{"formula": "a-SiO2 (4.1 OH/nm²)", "case": "reaction O-[C2H6ClSi]* + Hf(NMe2)4 → O-Hf(NMe2)3* + [C2H6ClSi]NMe2 (Hf(NMe2)4 = tetrakis(dimethylamido)hafnium) at a full inhibitor layer of dichlorodimethylsilane (bound by SiMe2Cl2 + H* → SiC2H6Cl* + HCl; 2.8 per nm²), less one molecule per cell,, A = 1.45 nm², P = 10 Pa", "xc": "transition-state theory on rev-vdW-DF2//r²SCAN+rVV10", "remark": "not checked against measurements; from a constrained structure, not a true saddle; one patch of a glass that a learned potential made; the slab has a lower form; the true top may be higher; with estimated vibrations", "log10 of the surface reaction rate constant relative to the adsorbed state, k in s⁻¹, T = 250 °C": 0.7}